{"compound": "adsorbate-free α-Al₂O₃(11̄02)", "system": "ordered monolayer of the alcohol C12H26O (R-OH → RO* + H*, R = dodecyl, H* on a surface anion), molecular coverage 4.11 nm⁻², 1 per periodic cell", "method": "rev-vdW-DF2", "remark": "this kind of calculation missed its lab check; such tilts were far too large", "chain tilt angle from the surface normal [deg]": 46}
{"compound": "cassiterite (tin dioxide)", "system": "Hᵢ-Zn_Sn complex, q = 0, S = 1/2, approximately C1 symmetry", "method": "hybrid DFT (HSE06)", "combined contribution of all hydrogen atoms to the net spin magnetisation [electrons]": 0.00, "combined contribution of all oxygen atoms to the net spin magnetisation [electrons]": 1.02, "combined contribution of all tin atoms to the net spin magnetisation [electrons]": -0.01, "combined contribution of all zinc atoms to the net spin magnetisation [electrons]": 0.00}